DFT results

According to DFT-r2SCAN, Rb3TeO4F (P-43m) (remark: without LO-TO splitting) has a top zone-centre optical mode of 800 cm-1. At the DFT-r2SCAN level, rhombohedral Cd2SbSe2I3 (#160) (remark: without LO-TO splitting) shows a top zone-centre optical mode of 188 cm-1. At the DFT-r2SCAN level, Ba2TiSnO6 (Fm-3m) (remark: without LO-TO splitting) shows a top zone-centre optical mode of 755 cm-1. According to DFT-r2SCAN, monoclinic Na3Dy2(BO3)3 (#5) (remark: without LO-TO splitting) has a top zone-centre optical mode of 1337 cm-1. According to r2SCAN+rVV10, orthorhombic antimony selenide bromide (SbSeBr) (#62) (remark: without LO-TO splitting) has a top zone-centre optical mode of 222 cm-1. According to r2SCAN+rVV10, hexagonal LiSnP (#186) (remark: without LO-TO splitting) has a top zone-centre optical mode of 324 cm-1. At the r2SCAN+D4 level, trigonal AgScP2S6 (#163) (remark: without LO-TO splitting) shows a top zone-centre optical mode of 569 cm-1. At the DFT-r2SCAN level, orthorhombic CaPa2N4 (#62) (remark: without LO-TO splitting) shows a top zone-centre optical mode of 708 cm-1. According to DFT-r2SCAN, RbBiSbF7 (Pmn21) (remark: without LO-TO splitting) has a top zone-centre optical mode of 545 cm-1. According to r2SCAN+rVV10, orthorhombic La3LuSe6 (#58) (remark: without LO-TO splitting) has a top zone-centre optical mode of 229 cm-1. According to DFT-r2SCAN, tetragonal Tl2CdSnSe4 (#121) (remark: without LO-TO splitting) has a top zone-centre optical mode of 239 cm-1. According to r2SCAN+D4, 2H-cadmium diiodide (#164) (remark: without LO-TO splitting) has a top zone-centre optical mode of 134 cm-1. At the DFT-r2SCAN level, tetragonal CuBeAlTe3 (#122) (remark: without LO-TO splitting) shows a top zone-centre optical mode of 470 cm-1. According to DFT-PBEsol, orthorhombic potassium isocyanate (KOCN) (#38) (remark: without LO-TO splitting) has a top zone-centre optical mode of 2201 cm-1. According to DFT-r2SCAN, orthorhombic potassium trifluorostannate(II) (KSnF3) (#44) (remark: without LO-TO splitting) has a top zone-centre optical mode of 430 cm-1. At the DFT-r2SCAN level, cubic sodium aluminum dioxide (NaAlO2) (#227) (remark: without LO-TO splitting) shows a top zone-centre optical mode of 996 cm-1. At the DFT-r2SCAN level, Cs2UO4 (I4/mmm) (remark: without LO-TO splitting) shows a top zone-centre optical mode of 667 cm-1. According to DFT-r2SCAN, Cs2W3O9(TeO3) (P63) (remark: without LO-TO splitting) has a top zone-centre optical mode of 971 cm-1. At the DFT-r2SCAN level, monoclinic Li3TiSbO6 (#5) (remark: without LO-TO splitting) shows a top zone-centre optical mode of 664 cm-1. At the DFT-r2SCAN level, hexagonal perovskite Ba5Ta4O15 (remark: without LO-TO splitting) shows a top zone-centre optical mode of 863 cm-1. At the r2SCAN+rVV10 level, RaPb2F6 (Immm) (remark: without LO-TO splitting) shows a top zone-centre optical mode of 317 cm-1. According to DFT-HSE06, rhombohedral Ba2LaSbO6 (#148) (remark: without LO-TO splitting) has a top zone-centre optical mode of 734 cm-1. According to DFT-r2SCAN, tetragonal RbHgF3 (#140) (remark: without LO-TO splitting) has a top zone-centre optical mode of 446 cm-1. According to DFT-r2SCAN, orthorhombic lithium dititanate (Li2Ti2O5) (#37) (remark: without LO-TO splitting) has a top zone-centre optical mode of 931 cm-1. According to r2SCAN+rVV10, monoclinic NaUO2(BO3) (#8) (remark: without LO-TO splitting) has a top zone-centre optical mode of 1366 cm-1. At the DFT-HSE06 level, B-diniobium pentoxide (#15) (remark: without LO-TO splitting) shows a top zone-centre optical mode of 966 cm-1. Experimentally, Nb2O5 (C2/c) has a highest zone-centre phonon of 935 cm⁻¹ (B, 298 K). At the r2SCAN+rVV10 level, rhombohedral magnesium fluosilicate (MgSiF6) (#148) (remark: without LO-TO splitting) shows a top zone-centre optical mode of 733 cm-1. According to r2SCAN+D4, monoclinic Au4P2S6 (#12) (remark: without LO-TO splitting) has a top zone-centre optical mode of 584 cm-1. According to r2SCAN+rVV10, beta-Mg2P2O7 (C2/m) (remark: without LO-TO splitting) has a top zone-centre optical mode of 1147 cm-1. At the DFT-PBEsol level, tetragonal TlPaO4 (#125) (remark: without LO-TO splitting) shows a top zone-centre optical mode of 613 cm-1. According to DFT-HSE06, Hf3O4F4 (Cmmm) (remark: without LO-TO splitting) has a top zone-centre optical mode of 860 cm-1. According to DFT-r2SCAN, tetragonal Hg2BeSnS4 (#121) (remark: without LO-TO splitting) has a top zone-centre optical mode of 485 cm-1.